Simulation summary

At the PBE0-D3(BJ)//ωB97X-D3(BJ) level, the gas-phase silylation NbH3Cp2 + Si2H6 → NbH2(SiH3)Cp2 + SiH4 (remark: not checked against measurements) shows an enthalpy barrier at 298 K with respect to the free reactants on the singlet potential energy surface of 173.6 kJ/mol. At the optB86b-vdW level, Se-Ga-Ga-S-S-Ga-Ga-Se (bottom to top) Ga₂SSe bilayer of GaSe-type layers in AbbA CbbC stacking (atomic planes listed from the bottom, A/B/C for anions and a/b/c for cations) (remark: not checked against measurements) shows an energy of the valence band top measured from the vacuum level above of -5.728 eV and an E_C − E_vac,top of -4.012 eV. According to HSE06 on r²SCAN+rVV10 geometries, Pbca-phase Hf₀.₅Zr₀.₅O₂:Sr (Sr on 3.12% of cation sites) with compensating vacancies on 1.56% and further uncompensated vacancies on 1.56% of O sites (fully relaxed, single Zr₁₆Hf₁₅SrO₆₂ SQS) (remark: not checked against measurements) has a ΔE relative to the polar Pca2_1 phase of -14.7 meV per formula unit. According to rev-vdW-DF2//r²SCAN+rVV10, the etch step (*Si)2(*SiF)GeF + HF(g) → (*Si)2GeF2 + *SiHF (HF breaking the Ge-Si dimer bond) on 2×1-reconstructed Si₀.₅Ge₀.₅(100) surface, one F per dimer atom (bonded neighbors of one Ge in the initial state: F (1.74 Å), Si (2.40 Å), Si (2.41 Å), Si (2.46 Å), lateral cell area 1.22 nm²) (remark: r2SCAN+rVV10 missed its lab check on barriers; one random arrangement of the alloy) has an activation barrier relative to the adsorbed state of 1.54 eV. At the r2SCAN level, Ga-for-Ti substitution in amorphous TiB₂ (averaged over sites) (remark: not checked against measurements; a learned potential made the glass; some hops end in hardly any well; some hops differ from the host atom's; sites were chosen for an easy hop of the host's atom) shows a ΔE_a vs Ti self-diffusion, vacancy hop (barrier difference − binding) of -1.33 eV. At the HSE06 on r²SCAN geometries level, an O atom (bonded to 2 In and 1 Ga; 2.67 Å from the defect) at an O vacancy holding two H (charge 0; as two H on metals; the missing O was bonded to 1 In and 2 Ga; nearest metals In at 1.9 Å, Ga at 2.0 Å, Ga at 2.5 Å, Ga at 3.2 Å and Ga at 3.6 Å) in a-In–Ga–Zn–O with cation ratio In:Ga:Zn = 2:3:1 (remark: such values missed their lab check; a learned potential made the glass; includes a lasting rearrangement of the glass) shows a ¹⁷O quadrupole coupling C_Q (eQV_zz/h) of 4.74 MHz. According to r²SCAN+rVV10, the etch step *Zn + *OH + HF(g) + NH3(g) → *Zn-F + H2O(g) + NH3(g) (HF turning OH into H2O, with NH3 as the proton's relay, with its F going to Zn) on amorphous InGaZnO₄ with an OH coverage of 6.9 nm⁻² (periodic surface cell, 1.16 nm² in area) (remark: not checked against measurements; one patch of a glass that a learned potential made; the surface is metastable, as it has a lower form) has an E_coads of both molecules before reaction (negative if bound) of -1.61 eV, a ΔE_rxn (separated reactants → separated products) of 0.23 eV and a ΔE (separated reactants → separated products, best site) of -0.33 eV. According to harmonic transition-state theory on RPBE//rev-vdW-DF2, adsorbed Si₃H₈ splitting into adsorbed SiH₃SiH₂ and adsorbed SiH₃ on the Si-terminated (111) facet of NiSi₂, precovered with 5.2 CH₂CHCH₂ nm⁻² (slab area 1.15 × 10⁻¹⁴ cm² per cell) (remark: the surface itself rearranges; the layer has a lower arrangement that the search missed; the search may have missed a lower arrangement of the layer; no saddle, and the path may rise further; the reactant is unbound in this method, so this means little) has a log₁₀ of the forward rate constant k_f (s⁻¹) at 200 °C of -18.2, a log₁₀ of the forward rate constant k_f (s⁻¹) at 300 °C of -12.5 and a log₁₀ of the forward rate constant k_f (s⁻¹) at 400 °C of -8.4. At the r2SCAN level, F in an interstitial position (Fᵢ) in ordered Hf₀.₅Zr₀.₅O₂ in P2₁ (alloy with ordered site occupancies) (remark: the guest may have taken a host atom's site; this charge state isn't settled) shows a QTAIM charge of the F atom with the defect in the +3 charge state of -0.81 e. At the r²SCAN+rVV10 level, initially bare Mo(211), after adsorbing 8.3 Br per nm² (0.97 nm² cell) (remark: r2SCAN+rVV10's magnetism here may be an artefact) shows a mean QTAIM (Bader) atomic charge in the starting surface, surface Mo subsequently bonded to 2 added Br of -0.16 e, a mean Bader charge of surface Mo bonded to 2 added Br, after modification of 0.28 e, a ⟨d(Mo–Mo)⟩ of the intact back bonds before modification for surface Mo bonded to 2 of the added Br atoms of 2.644 angstrom and a mean Mo–Mo back-bond length after modification, intact back bonds of surface Mo bonded to 2 added Br of 2.682 angstrom. According to LAK on r²SCAN geometries, silicon-doped GaP (F-43m) with a dopant concentration of 7.7×10²⁰ atoms/cm³ (3.12% of the phosphorus replaced) (neutral dopants arranged periodically, fixed undoped r2SCAN cell, without spin-orbit interaction) (remark: not checked against measurements) has a shift caused by doping in the lowest of the levels split from the top of the valence band of -0.605 eV, a share of the valence-band-edge spectral weight in the lowest split level of 11 %, an energy shift upon doping of the second-lowest component of the split valence band maximum of 0.175 eV and a VBM spectral weight (second split component from the bottom) of 88 %. At the transition-state theory on r²SCAN+rVV10 with PBEsol's prefactor level, a single Fe adatom at an A step (with a square microfacet) of Ru(0001) (remark: this method missed its lab check on barriers; the slab's magnetism may be an artefact) shows a hopping rate per path for step descent at 25 °C of 120 s⁻¹, a hopping rate per path for step descent at 100 °C of 15000 s⁻¹, a hopping rate per path for step descent at 250 °C of 3.6e+06 s⁻¹ and a hopping rate per path for step descent at 400 °C of 7.6e+07 s⁻¹.